Q: What does HSE06 give for Au2InSn in R3m, No. 160?
A: The atomic volume is 23.2 A^3/atom.